Simulation summary

Calculations on CuAlSn2O6 in R3 with rigid-ion Morse (force field) yield a B0 of 164 GPa.